Simulation summary

The reaction Hf(NMe2)4 → C8H23HfN4* + H* (by C-H scission; Hf(NMe2)4 = tetrakis(dimethylamido)hafnium) at a full inhibitor layer of 1-hexene (bound by BuCHCH2 → C6H11* + ½ H2; 4.4 per nm²), less one molecule per cell, on clean Ru(0001) (10 Pa gas pressure, 1.57 nm² cell) was studied in transition-state theory on rev-vdW-DF2//r2SCAN+rVV10 (remark: not checked against measurements; with estimated vibrations), where its activation energy of the reaction from the adsorbed state, from the local Arrhenius slope at 250 °C equals 1.14 eV, its log10[k(250 °C)/s⁻¹] for the adsorbed precursor state reacting equals -2.3, its common logarithm of the rate coefficient for the reverse process (per second) at 250 °C equals 7.5 and its base-10 logarithm of the reactive sticking coefficient, 250 °C equals -14.2.

Bis(cyclopentadienyl)ruthenium adsorbed on H-passivated Si(110) with a single H bonded to every outermost Si atom (cell footprint 1.25 nm²) was studied in transition-state theory on HSE06-D3(BJ)//r2SCAN+rVV10 (remark: not checked against measurements), where its Arrhenius activation energy Ea,des for desorption of the intact molecule, T = 250 °C equals 0.42 eV, its log10 k_des (k_des in s⁻¹) for desorption of the intact molecule at 150 °C equals 11.1, its log10 k_des (k_des in s⁻¹) for desorption of the intact molecule at 250 °C equals 12.0, its log10 k_des (k_des in s⁻¹) for desorption of the intact molecule at 350 °C equals 12.7 and its log10 k_des (k_des in s⁻¹) for desorption of the intact molecule at 450 °C equals 13.1.

The reaction O-H* + Ru(EtCp)(dmpd) → O-Ru(EtCp)* + Hdmpd (Ru(EtCp)(dmpd) = (2,4-dimethylpentadienyl)(ethylcyclopentadienyl)ruthenium) on hydroxylated monoclinic ZrO2(-111), with 4.5 bridging OH per nm² (1.33 nm² cell) was studied in optB88-vdW//r2SCAN+rVV10 (remark: r2SCAN+rVV10 missed its lab check on barriers), where its activation barrier relative to the adsorbed state equals 1.37 eV and its ETS relative to the separated reactants equals 0.25 eV.

Within transition-state theory on rev-vdW-DF2//r2SCAN+rVV10, the reaction HfCp(NMe2)3 → C11H22HfN3* + H* (by C-H scission; HfCp(NMe2)3 = (cyclopentadienyl)tris(dimethylamido)hafnium) at a full inhibitor layer of isopropanol (bound by iPrOH → C3H7O* + ½ H2; 3.4 per nm²) on clean Cu(111) (10 Pa gas pressure, 1.48 nm² cell) (remark: not checked against measurements; the inhibitors move aside, over an unknown barrier; with estimated vibrations) is found to have an activation energy of the reaction from the adsorbed state, from the local Arrhenius slope at 250 °C of 1.11 eV, a log10[k(250 °C)/s⁻¹] for the adsorbed precursor state reacting of 2.1 and a base-10 logarithm of the reactive sticking coefficient, 250 °C of -12.5.